DFT results

amorphous HfO₂ surface bearing 6.7 OH groups per nm², reaction O-H* + Hf(NO3)4 → O-Hf(NO3)3* + HNO3 at a full inhibitor layer of aniline (bound by aniline + OH* → C6H6N* + H2O; 4.2 per nm²), less one molecule per cell,, 1.19 nm² cell by r2SCAN+rVV10 (remark: not checked against measurements; one patch of a glass that a learned potential made) => reaction energy from the separated reactants to the separated products -0.97 eV
a-MoO₃ with 4.1 OH/nm² (Mo native oxide model), reaction [C4H9O3P]H* + Hf(NMe2)4 → [C4H9O3P]Hf(NMe2)3* + HNMe2 (Hf(NMe2)4 = tetrakis(dimethylamido)hafnium) at a full inhibitor layer of butylphosphonic acid (bound by BuPO3H2 + OH* → PC4H10O3* + H2O; 3.4 per nm²), less one molecule per cell,, 1.46 nm² cell by optB88-vdW//r2SCAN+rVV10 (remark: not checked against measurements; may be too low, as electrons probably enter the slab's coarsely sampled conduction band; one patch of a glass that a learned potential made; the reference layer relaxed to a lower form) => reaction energy to the adsorbed products, relative to the separated reactants -3.37 eV
amorphous SiO2 with 4.1 F per nm², reaction F* + Hf(NEtMe)4 → NEtMe* + HfF(NEtMe)3 (Hf(NEtMe)4 = tetrakis(ethylmethylamido)hafnium), 1.45 nm² cell by rev-vdW-DF2//r2SCAN+rVV10 (remark: not checked against measurements; one patch of a glass that a learned potential made; the slab has a lower form) => reaction energy to the adsorbed products, relative to the separated reactants -1.00 eV, reaction energy from the separated reactants to the separated products -0.68 eV, byproduct desorption energy, E_des 0.32 eV
clean (0001) surface of ruthenium, reaction C8H20NSi* → CH2* + C7H18NSi* at a full inhibitor layer of (tert-butyl)(dimethylamino)dimethylsilane (bound by SiMe2(tBu)(NMe2) → SiC8H20N* + ½ H2; 1.9 per nm²), 1.57 nm² cell by optB88-vdW//r2SCAN+rVV10 (remark: r2SCAN+rVV10 missed its lab check on layers' densities and losses; other bonds change too; the products may lie far above their lowest places) => E_rxn, adsorbed final state 0.34 eV